| Compound | Space group | Case | Theory | Remark | Result |
|---|---|---|---|---|---|
| gas-phase reaction between SiCl(CH₃)₃ and SiCl₂ yielding the insertion product CH₃SiCl(CH₃)SiCl₂CH₃ | - | - | transition-state theory with Eckart tunneling on r2SCAN-D4//ωB97X-D3(BJ) | the same calculation in ωB97M-V missed its lab check on rates; may be far slower at low pressure | log10 k at 100 °C (high-pressure limit, k in cm³ molecule⁻¹ s⁻¹) -27.9; log10 k at 200 °C (high-pressure limit, k in cm³ molecule⁻¹ s⁻¹) -25.3; log10 k at 300 °C (high-pressure limit, k in cm³ molecule⁻¹ s⁻¹) -23.6; log10 k at 400 °C (high-pressure limit, k in cm³ molecule⁻¹ s⁻¹) -22.3 |
| oxygen vacancy (V_O) close to the interface between amorphous HfO₂ and amorphous InGaZnO₄ | - | 0.0 Å into the amorphous HfO2 from interface 1, total charge +1, reaction: H in the O vacancy → the vacancy + H on a nearby anion | DFT-r2SCAN | one path at one site in one model; an end point may not be fully relaxed; may include a change elsewhere in the stack; more than one step, with one saddle converged; the path dips below its start; not checked against measurements | ETS − EIS 1.27 eV |
| perovskite SrTiO₃ with 1 Mg substituting for Ti and 1 O vacancy per 8 formula units | - | relaxed to zero stress, lowest-energy configuration sampled, SG P1 | DFT-PBEsol | not checked against measurements | ω_min of the optical phonons at Γ (39-atom cell, nonanalytic term excluded) 30 cm-1; max. optical phonon freq. at Γ (39-atom cell, no NAC) 884 cm-1 |
| reaction Ru(C2H5)Cp(CO)2* → Ru(CH3CH)Cp(CO)2* + H* on Ru(0001) precovered with 10.1 H per nm² | - | slab area 1.59 × 10⁻¹⁴ cm² per cell | harmonic transition-state theory on optB88-vdW//rev-vdW-DF2 | the same calculation in rev-vdW-DF2 missed its lab check on clean surfaces' barriers; the search may have missed a lower arrangement of the layer; may be too fast, as any rise to the separated fragments isn't counted; further bonds break past the saddle | log10 of the forward rate coefficient in s⁻¹ at 200 °C 8.5; log10 of the forward rate coefficient in s⁻¹ at 300 °C 9.2; log10 of the forward rate coefficient in s⁻¹ at 400 °C 9.7; base-10 logarithm of the reaction probability per incident gas molecule at 300 °C, if not blocked by the layer 0.0 |
| gas-phase reaction CH3CHCHCCH → CH2CCHCCH + H2 | - | - | r2SCAN+rVV10//PBE0-D3(BJ) | not checked against measurements | molar reaction enthalpy at 298 K 182.6 kJ/mol |
| attack of HF₂⁻, accompanied by NH₄⁺, that cleaves the Ta–O bond of TaO(OH)₂-OTaO(OH)₂ (a molecular model of Ta₂O₅) in water | - | with 3 extra waters treated explicitly, 1 mol L⁻¹ preassembled etchant, metal first coordinates the incoming group | LC-ωPBE-D3(BJ)/SMD//B3LYP-D4 | this method missed its lab check; rough, as its top isn't a saddle; the metal has fewer neighbors than in many solids, so may react far more easily than its film; the metal may hold too few waters; ωB97M-V's barriers on metals are below measured ones; forms with a further bridge, which can be much lower, were left out | free energy of activation ΔG_act (25 °C, max. rise from reactants or any prior minimum) 70.0 kJ/mol; log₁₀(k_TST/s⁻¹) per bond (25 °C, [preassociated etchant] = 1 M) 0.5 |
| a-InGaZnO (In:Ga:Zn = 2:1:1) | - | O atom (bonded to 3 In and 1 Zn; 3.80 Å from the defect) at interstitial H (charge -1; as a hydroxyl; nearest metals Ga at 2.4 Å, In at 2.5 Å, In at 2.6 Å, Zn at 2.7 Å and In at 3.0 Å) | HSE06 on r2SCAN geometries | such values missed their lab check; a learned potential made the glass; it may ionize in a larger cell; metals trap two of the electrons, and in HSE06 such forms are almost never as stable as charge +1 | nuclear quadrupole coupling constant C_Q of ¹⁷O -3.06 MHz |
| gas-phase reaction cyclo[C(CH3)(SiCl3)CHCHCHCH] → cyclo[C(SiCl3)CHCHCHCH] + CH3 | - | - | r2SCAN+rVV10//PBE0-D3(BJ) | not checked against measurements | molar reaction enthalpy at 298 K 267.9 kJ/mol |
| diamond cubic Si | Fd-3m | vacancy on Si's site, charge +2 | HSE06 (partly with r2SCAN force constants) + T-matrix | not checked against measurements; the change in the bonds probably reaches beyond the atoms calculated; from a small supercell, whose images affect the defect strongly; a lower structure may have been missed; this charge state may not be the stable one; rough, as an atom is too loosely held to be harmonic | resonance frequency for phonon scattering 1.9 THz |
| a free-standing (010) film of 6 cation layers cut from polar orthorhombic (Pca21) HfO2 | - | polar axis c, with 1 HCl taken up on each face per 26 Å² cell | HSE06 on r2SCAN+rVV10 geometries | not checked against measurements; sensitive to the arrangement of H; the k-mesh can miss a band edge | χ (bulk CBM, two-surface average) 3.14 eV |
| gaseous triaz | - | name: the neutral radical of the 1,3-diisopropyltriazenido ligand | ωB97X-D3(BJ) | - | Hirshfeld spin population per CH group 0.03; lowest Hirshfeld spin population (Nα − Nβ) on one N atom 0.23; maximum Hirshfeld spin population ρs(N) 0.34 |
| reaction NH* + O* → OH* + N* on Si-terminated NbSi₂(101̄2) | - | - | harmonic transition-state theory on optB88-vdW//rev-vdW-DF2 | the same calculation in rev-vdW-DF2 missed its lab check on barriers; the surface itself rearranges | base-10 logarithm of the per-site forward rate constant in s⁻¹ at 200 °C and unit coverages 1.4; base-10 logarithm of the per-site forward rate constant in s⁻¹ at 300 °C and unit coverages 3.4; base-10 logarithm of the per-site forward rate constant in s⁻¹ at 400 °C and unit coverages 4.8; log10 of the reverse rate constant in s⁻¹ at 300 °C, per site at unit coverages 11.2 |
| gaseous CH3NC(CH3)N(CH3)SiH2SiH3 | - | - | ωB97X-D3(BJ) | - | net dipole moment 3.74 D |
| AlH(CH₃)₂Br* + TiBr₃* -> Ti(CH₃)Br₃* + AlH(CH₃)Br* on γ-TiAl(110) with Al termination | - | - | r2SCAN+rVV10//rev-vdW-DF2 | the same calculation in rev-vdW-DF2 missed its lab check; a bond is so stretched that an adsorbate may be little more than its pieces; the energy of spin polarization is rev-vdW-DF2's; the path may rise further; the barrier may be far too high, as the path may not begin at the reactant's lowest pose; only an estimate, as no saddle converged; the slab's lower magnetic state isn't used | activation barrier with respect to the separately adsorbed reactants 0.37 eV |
| anatase-structured TiO₂ | - | 0% biaxially strained (001) film, I41/amd structure, axes as in the parent anatase cell, taking a ≤ b | PBEsol on r2SCAN+rVV10 geometries | not checked against measurements | a-axis Born effective charge averaged over the Ti atoms 6.56 e; mean Born charge of titanium in the b direction 6.56 e; mean titanium Born dynamical charge along c 5.73 e; a-axis Born effective charge averaged over the O atoms -3.28 e; mean Born charge of oxygen in the b direction -3.28 e; mean oxygen Born dynamical charge along c -2.87 e |
| Ni₂Si (dinickel silicide) | Pnma, #62 | Si-rich by 0.2 at.% | RPBE + transition-state theory with r2SCAN vibrations | the same calculation in r2SCAN missed its lab check on diffusion in compounds; a lower path may exist | Ea of the net-transport (non-tracer) diffusivity of Ni along b at 300 °C 0.84 eV; log₁₀ of the b-axis Ni diffusivity for net mass transport (not the tracer diffusivity) in cm²/s at 100 °C -15.6; log₁₀ of the b-axis Ni diffusivity for net mass transport (not the tracer diffusivity) in cm²/s at 300 °C -11.5; log₁₀ of the b-axis Ni diffusivity for net mass transport (not the tracer diffusivity) in cm²/s at 400 °C -10.4 |